Computed values

Br adatom on clean Ir(111) (coverage of 0.98 nm⁻²) was studied in r2SCAN+rVV10, where its minimum Br-Ir distance between adsorbate Br and surface Ir equals 2.59 Å.